{"formula": "polar orthorhombic (Pca21) Hf0.5Zr0.5O2 with Sn on 6.25% of the cation sites", "case": "(001) film at 0% biaxial strain, one quasi-random Hf15Zr15Sn2O64 cell, uniform polarization reversal through the tetragonal structure", "xc": "r2SCAN", "remark": "the same calculation in r2SCAN+rVV10 missed its lab check; real films switch at far lower fields", "intrinsic Ec from the steepest slope of the path (forward) [MV/cm]": 14.8, "Ec (intrinsic, max. path slope, backward) [MV/cm]": 14.4}
{"formula": "wurtzite GaN with Li on 12.5% of the cation sites and Si on 25% of the cation sites", "case": "stress-free, one quasi-random Ga30Si12Li6N48 cell, uniform polarization reversal through the layered hexagonal structure", "xc": "r2SCAN+rVV10", "remark": "this method missed its lab check; real films switch at far lower fields", "intrinsic Ec from the steepest slope of the path (forward) [MV/cm]": 45.0, "Ec (intrinsic, max. path slope, backward) [MV/cm]": 51.2}
{"formula": "wurtzite ZnO in which Li replaces 4.17% of the cations and 2.08% of the O sites are left vacant for charge compensation", "case": "zero external stress, single Zn46Li2O47 SQS cell, concerted ferroelectric switching via layered hexagonal geometry", "xc": "PBEsol", "remark": "the same calculation in r2SCAN+rVV10 missed its lab check; real films switch at far lower fields", "intrinsic Ec from the steepest slope of the path (forward) [MV/cm]": 18.7, "Ec (intrinsic, max. path slope, backward) [MV/cm]": 17.9}
{"formula": "Hf0.25Zr0.75O2 (polar orthorhombic Pca2₁) doped with Al on 6.25% of the cation sublattice and charge-balanced by vacancies on 1.56% of O sites", "case": "0 GPa, one Zr23Hf7Al2O63 quasirandom supercell, spatially uniform +P to −P switching, tetragonal pathway", "xc": "PBEsol", "remark": "the same calculation in r2SCAN+rVV10 missed its lab check; real films switch at far lower fields", "intrinsic Ec from the steepest slope of the path (forward) [MV/cm]": 7.2, "Ec (intrinsic, max. path slope, backward) [MV/cm]": 3.6}